Simulation summary

Formula, Symmetry, Theory, Average volume per atom [A^3/atom]
Mn13ZnSi21P, #5, r2SCAN, 11.7
Na2CdSiO4, #31, r2SCAN, 13.6
Tl3MoH5TeO9, #1, r2SCAN+rVV10, 14.5
TlBaLaBr6, #174, r2SCAN+rVV10, 31.2